| compound | symmetry | method | a [Å] | c-axis length [Å] | density [g/cm³] | average nearest-neighbor distance ⟨dNN⟩ [Å] |
|---|---|---|---|---|---|---|
| GeSi5C6 | P3m1 | PBE | 3.122 | 15.32 | 3.661 | 1.903 |